First-principles data

unmodified nickel (111), ordered monolayer of the alkyne C12H5F17 (R-C≡CH → RCC* + ½ H2, R = 1H,1H,2H,2H-perfluorodecyl), coverage 2.75 molecules nm⁻², 1 per surface cell; r2SCAN+rVV10 on rev-vdW-DF2 geometries (remark: this kind of calculation missed its lab check; such changes were mostly too negative); overlayer-induced change in work function ΔW 0.36 eV
In-Zn-O in the amorphous phase (In:Zn at. ratio 1:1), H atom (of a hydroxyl; nearest O at 0.987 and 1.81 Å; its O has In at 2.19 Å (which has 5 O), In at 2.27 Å (6 O), In at 2.29 Å (6 O)) at interstitial H (charge +1; as a hydroxyl; nearest metals In at 2.6 Å, In at 2.7 Å, In at 2.8 Å, Zn at 3.0 Å and In at 3.1 Å); HSE06 on r2SCAN geometries (remark: such values missed their lab check, which had only other elements; a learned potential made the glass); quadrupolar coupling C_Q(²H) 0.233 MHz; η (EFG) 0.02
HCOOH* → COOH* + H* on Ir(111) already carrying 3.9 × 10¹⁴ CO/cm², in-plane cell area 1.03 nm²; harmonic transition-state theory on rev-vdW-DF2 (remark: this method missed its lab check on clean surfaces' barriers; any barrier to entering the layer is left out); log10 of the unblocked reaction probability per gas-surface encounter at 300 °C (no blocking by the layer) -5.0
rhombohedral ZnInGaO4 (R3m), point defect Ag_Ga, ordered model, charge q = 0; DFT (PBEsol) (remark: its small supercell probably lowers the symmetry); Ag–O distance (5th nearest O atom) 2.12 Å; Ag–O stretching force constant for the 5th nearest O atom 4.7 eV/Å²
amorphous Al2O3 with 7.2 OH per nm², N atom (bonded to 2 C and Zr; one of 3 alike) of intact adsorbed Zr(NEtMe)4, coverage 0.45 per nm²; HSE06 ΔSCF on r2SCAN+rVV10 geometries (remark: not checked against measurements; one small patch, and a learned potential made the glass; the surface is metastable, as it has a lower form; at best metastable, as a reacted form is lower; a bond of the surface opens); shift in nitrogen 1s binding energy from that of nitrogen bonded to 2 C and Zr in gaseous tetrakis(ethylmethylamino)zirconium 0.29 eV
rhombohedral InGaZnO4 (R3m) with Mn substituting for 11.1% of the Ga (1.4×10²¹ dopants per cm³), ordered uncharged dopants in a crystal with separate gallium and zinc layers, r2SCAN-optimized lattice of the undoped material, spin-orbit effects ignored; LAK on r2SCAN geometries (remark: not checked against measurements; the valence band edge is ill-defined); average majority-spin Mn d-level energy in the conduction band above the valence-band edge 2.50 eV; bottom edge of the Mn d level (majority spin) in the CB relative to the VBM 2.41 eV; top of the Mn d level in the majority-spin channel of the conduction band above the valence band maximum 2.53 eV; occupancy of the Mn d level in the conduction band, majority spin 0.0 %; Mn weight of the majority-spin Mn d level in the conduction band 62 %
orthorhombic Si2N2O (Cmc21), P_Si-B_Si, charge -1, spin 1/2, about C1 symmetry, nucleus: Si with 1 O at 1.63 Å and 3 N at 1.71 to 1.73 Å, 4.65 Å from the atom with the most spin; hybrid DFT (HSE06) (remark: this charge is never the stable one; the isotropic part lacks core polarization); ²⁹Si a_iso -13.8 MHz; axial spin-dipolar term b of the ²⁹Si A-tensor (A∥ = a_iso + 2b) -1.36 MHz
reaction SiH3N(CH3)2* → N(CH3)2* + SiH3* on Si-terminated CoSi2(111) precovered with 3.4 acac per nm², 1.49 nm² cell, acac: acetylacetonate; r2SCAN+rVV10//rev-vdW-DF2 (remark: the same calculation in rev-vdW-DF2 missed its lab check on clean surfaces' barriers; the surface itself rearranges; the layer rearranges into a lower form than its reference; an adsorbed state may be short-lived; it may split as it lands; the layer has a lower arrangement that the search missed; counts from the reactant's rearranged layer; the top may be too high, as its layer is in a higher form than the reactant's); Ea from the adsorbed reactant 1.60 eV
the reaction Ru(acac)3* → Ru(CH3C(O)CHC(CH2)O)(acac)2* + H* on Ru(0001) precovered with 23.9 B per nm², 1.59 nm² cell, acac: acetylacetonate; harmonic transition-state theory on r2SCAN+rVV10//rev-vdW-DF2 (remark: the same calculation in rev-vdW-DF2 missed its lab check on clean surfaces' barriers; the surface itself rearranges; the layer rearranges into a lower form than its reference; the search may have missed a lower arrangement of the layer; may be too fast, as any rise to the separated fragments isn't counted); decadic logarithm of the forward rate coefficient in s⁻¹ at 200 °C 0.2; decadic logarithm of the forward rate coefficient in s⁻¹ at 300 °C 2.4; decadic logarithm of the forward rate coefficient in s⁻¹ at 400 °C 4.0; reactive sticking coefficient at 300 °C (log10) -2.9
hexagonal TaN (P-6m2), vacancy-mediated migration of iron, substituting for Ta, as a complex with a vacant Ta site; DFT (r2SCAN); QTAIM charge of Fe in the ground-state configuration 0.83 e; local magnetic moment on Fe in the most stable configuration 2.86 μ_B; defect-induced volume change upon relaxation, lowest-energy state -6.8 Å^3; shortest Fe–N interatomic distance in the most stable configuration 2.26 Å; shortest Fe–Ta interatomic distance in the most stable configuration 2.80 Å
HfSiO4 (I41/amd), Ti on Hf's site next to Y on Hf's site, charge 0, spin 1/2, about C1 symmetry, nucleus: Si with 4 O at 1.61 to 1.67 Å, 3.22 Å from the atom with the most spin; PBEsol on HSE06 geometries; N↑ − N↓ in the atom's Voronoi cell -0.001 electrons
reaction Rh(MeCp)(chd)* → Rh(cyclo[CH2CHCHCHCHCH])(MeCp)* + H* on Rh(111) precovered with 10.2 H per nm², 1.57 nm² cell, chd: 1,3-cyclohexadiene; harmonic transition-state theory on RPBE//rev-vdW-DF2 (remark: may be too fast, as any rise to the separated fragments isn't counted; the reactant is unbound in this method, so this means little); decadic logarithm of the forward rate coefficient in s⁻¹ at 200 °C 5.5; decadic logarithm of the forward rate coefficient in s⁻¹ at 300 °C 6.8; decadic logarithm of the forward rate coefficient in s⁻¹ at 400 °C 7.7
OH-terminated α-cristobalite SiO2(101), 4.9 single SiOH/nm², reaction O-InEt2* + O3 → O-InEt(OOOEt)* (oxidant's insertion; following O-H* + InEt3 → O-InEt2* + C2H6; the grafted In is bonded to one O and one OH of the surface), A = 1.63 nm² per surface cell; ωB97M-V//r2SCAN+rVV10 (remark: not checked against measurements); E(product) − E(separated reactants) -3.37 eV; reaction energy ΔE, separated reactants → product, at the most favorable site found -3.59 eV
CH3C(CH2)OH* → CH3C(CH2)O* + H* on Pt(111); r2SCAN+rVV10//rev-vdW-DF2 (remark: the same calculation in rev-vdW-DF2 missed its lab check); Ea from the adsorbed reactant 0.63 eV; apparent activation barrier, referenced to the gas-phase reactant -1.19 eV
CaMgSi2O6 (amorphous), one H2 molecule, at one cell's bottleneck, in a ring of 1 Mg, 4 Si and 5 O atoms, centred 1.88 Å from the nearest atom of the undisturbed glass, closest contact H to Mg 1.98 Å, at the transition state; r2SCAN+rVV10 (remark: a learned potential made the glass; bonds of the glass change; a lower path may be missing); atoms-in-molecules (AIM) net molecular charge -0.03 e; internuclear distance of the molecule's bond 0.744 Å; largest single-atom displacement of the glass network 0.72 Å; strain energy stored in the glass 0.29 eV
wurtzite AlN (P63mc), Sc_Al-S_N, charge 0, spin 1/2, about Cs symmetry, nucleus: Al with 4 N at 1.85 to 1.95 Å, 2.81 Å from the atom with the most spin; hybrid DFT (HSE06); ²⁷Al quadrupolar coupling constant 3.44 MHz; quadrupole asymmetry parameter 0.30; N↑ − N↓ in the atom's Voronoi cell 0.016 electrons; integrated s spin density inside the atomic PAW sphere 0.001 electrons; d-projected spin magnetization within the atom's PAW sphere 0.005 electrons
a Si vacancy near the interface of SiO2 on 4H-SiC(1-100), 3.8 Å into the 4H-SiC from interface 2, at a site bonded to 4 C, Fermi level at the VBM of 4H-SiC, against Si; hybrid DFT (HSE06) (remark: one site in one model; the defect moves or rebonds away from this site; not checked against measurements); E_f (q = +2) 4.01 eV; E_f (q = +1) 5.22 eV; E_f (q = 0) 7.11 eV
Cu(CF3C(O)CC(CF3)O) adsorbed on Al/Cu-terminated η2-CuAl(001) (axes b < c < a); rev-vdW-DF2; total net Bader charge summed over the adsorbate atoms -2.36 e; work function change upon adsorption at one adsorbate per 1.48 nm² 0.60 eV; highest harmonic wavenumber of the adsorbate 1591 1/cm
amorphous indium gallium zinc oxide with an atomic ratio of In:Ga:Zn = 1:2:1, Zn atom (bonded to 4 O at 1.87 to 2.12 Å), defect-free quenched configuration #8; r2SCAN with semicore states (remark: such values missed their lab check; a learned potential made the glass); ⁶⁷Zn quadrupole coupling constant (C_Q) -23.2 MHz
bixbyite Y2O3, Si_Y-Ca_Y, charge -1, spin 1/2, on the Y site with 6 O at a mean 2.28 Å and the Y site with 6 O at a mean 2.28 Å, about C1 symmetry, nucleus: O with 4 Y at 2.23 to 2.30 Å, 4.25 Å from the atom with the most spin; r2SCAN on HSE06 geometries (remark: this charge is never the stable one); CQ(¹⁷O) -1.08 MHz; N↑ − N↓ in the atom's Voronoi cell 0.067 electrons
bare Co(0001), reaction SiH4 → SiH3* + H* (dissociative adsorption), 0.84 nm² cell; r2SCAN+rVV10 (remark: not checked against measurements); reactant adsorption energy (negative if bound) -2.01 eV; E(product) − E(separated reactants) -2.21 eV; reaction energy ΔE, separated reactants → product, at the most favorable site found -2.32 eV
m-HfO2, Li_i-Ba_Hf, in the q = -1 charge state; DFT (r2SCAN) (remark: such values missed their lab check); O 1s BE(defective) − BE(pristine), initial state only, single atom, higher-valued of 2 kinds of site at 3.2 Å from the defect centre -0.61 eV; initial-state ΔBE(O 1s) vs. defect-free crystal (single atom at r = 3.4 Å from defect center) 0.00 eV; initial-state ΔBE(O 1s) vs. defect-free crystal (single atom at r = 3.9 Å from defect center) -0.89 eV; initial-state ΔBE(O 1s) vs. defect-free crystal (single atom at r = 4.0 Å from defect center) -0.66 eV; initial-state ΔBE(O 1s) vs. defect-free crystal (single atom at r = 4.1 Å from defect center) -0.10 eV; initial-state ΔBE(O 1s) vs. defect-free crystal (single atom at r = 4.5 Å from defect center) -0.68 eV
TaC (Fm-3m), Nb on Ta's site, rich limits set by the pure elements or spontaneous vacancies, ignoring other compounds; DFT (r2SCAN) (remark: not checked against measurements); heat of solution of bulk niobium at the Ta-rich limit -0.79 eV; heat of solution of bulk niobium at the C-rich limit -1.42 eV
Ga-Zn-O in the amorphous phase (Ga:Zn at. ratio 1:5), Ga atom (bonded to 4 O at 1.83 to 1.88 Å), defect-free quenched configuration #3; LAK on r2SCAN geometries (remark: such values missed their lab check; a learned potential made the glass); ⁷¹Ga quadrupole coupling constant (C_Q) 15.7 MHz
C at the coincidence interface of Cu(111) with two sheets of 2H-MoS2, one solute atom per 1.04 nm², matched at 19:12 surface cells, rotated by 6.6°, MoS2 strained by -0.2% and -0.2%; r2SCAN+rVV10 (remark: the same calculation in r2SCAN missed its lab check; an idealized interface, with no sites tried inside the MoS2); effect of solute on work of separation, per solute atom, Rice-Wang (positive = cohesion-enhancing, negative = embrittling), Cu-side fracture surface carrying the solute -0.10 eV; Δ(2γ_int), solute on the Cu fracture surface -0.02 J m⁻²
the aqueous oxidation of the Si-Si bond of Si(OH)3-SiH2BH3⁻ (a cluster model of boron-doped silicon) by H2O2, 3 further explicit waters, etchant at 1 mol/L, one-step oxidation; LC-ωPBE-D3(BJ)/SMD//B3LYP-D4 (remark: this method missed its lab check); Gibbs free energy of the reactant complex relative to the separated reactants at 25 °C 25.0 kJ mol⁻¹; activation Gibbs energy ΔG‡ with respect to separated reactants, 2 Si–O bonds forming as Si–Si and O–O bonds break, with 3 H transfers, 25 °C 142.0 kJ mol⁻¹; G(product complex) − G(separated reactants) at 25 °C -522.3 kJ mol⁻¹
hydroxylated anatase TiO2 (001) facet with 4.7 singly coordinated OH groups per nm², surface Ti atom (bonded to 5 O, and to O of the adsorbate; 1.3 Å below the adsorbate-free surface's top heavy atom) beside the adsorbed product of the step O-TiI3* + H2O → O-TiI2(OH)* + HI (earlier: TiI4 binds at O-H and loses I as HI), 0.78 nm⁻² coverage; r2SCAN on r2SCAN+rVV10 geometries (remark: the real surface's full reconstruction is left out; the product may have lower forms); net Bader charge of the titanium atom in the ground state 2.30 e
reaction Hf(N(CH3)2)2Cp(NH)* → Hf(N(CH3)2)2(Cp)* + NH* on Hf/N-terminated HfN(100); RPBE//rev-vdW-DF2 (remark: this method puts whole depositions too far uphill); reaction energy with each species adsorbed separately 1.16 eV
amorphous indium gallium zinc oxide with an atomic ratio of In:Ga:Zn = 4:2:3, O atom (neighbours Ga at 1.87 Å (which has 5 O), Zn at 1.97 Å (4 O), In at 2.11 Å (6 O); 3.07 Å from the defect) at an O vacancy (charge 0; the missing O was bonded to 1 In, 1 Ga and 1 Zn; nearest metals In at 1.4 Å, Zn at 1.9 Å, Zn at 2.7 Å, Ga at 3.1 Å and In at 3.4 Å), 1 eV line broadening, absolute energy scale set by the measured peak of ZnO; r2SCAN with half a core hole (remark: such values missed their lab check; a learned potential made the glass); O K-edge onset energy (σ = 0.25 Mb) 531.55 eV; centroid energy of the O K-edge absorption spectrum between 528 and 548 eV 539.15 eV; X-ray absorption peak energy Ep (O K edge, 1st of 3 peaks) 533.6 eV; O K-edge NEXAFS peak energy (2nd peak out of 3) 541.1 eV; energy of the 3rd of 3 peaks in the O K-edge XAS spectrum 542.8 eV
amorphous Ga-Zn oxide (Ga:Zn = 1:2), Zn atom (with a share of the trapped electrons; neighbours O at 1.86 and 2.18 Å; nearest metal Ga at 2.42 Å; 2.61 Å from the defect) at interstitial H (charge -1; as a hydroxyl; nearest metals Ga at 2.5 Å, Zn at 2.6 Å, Zn at 2.7 Å, Zn at 2.8 Å and Ga at 2.8 Å); HSE06 on r2SCAN geometries (remark: such values missed their lab check; a learned potential made the glass; metals trap two of the electrons, and in HSE06 such forms are almost never as stable as charge +1); ⁶⁷Zn quadrupole coupling constant (C_Q) -48.8 MHz; η (EFG) 0.73
monoclinic P21/c HfO2 co-doped with Mg (3.12%) and Nb (6.25%) on the cation sublattice, zero pressure, one Hf29Nb2MgO64 SQS; r2SCAN+rVV10 (remark: not checked against measurements); Hill average of the bulk modulus, KH 186 GPa; arithmetic mean of the Voigt and Reuss shear moduli 101 GPa
rhombohedral perovskite LaAlO3, point defect Sc_Al, lowest-energy structure taken separately for each charge; DFT (r2SCAN) (remark: rough, as the host's stress is far from linear; not checked against measurements); algebraically smallest eigenvalue of Pij, the elastic dipole tensor, in the 0 charge state (positive if the crystal expands) 14.3 eV; intermediate eigenvalue of the elastic dipole tensor in charge state 0 (positive for lattice expansion) 16.4 eV; maximum eigenvalue of the elastic dipole tensor Pij for q = 0 (positive = expansive) 16.4 eV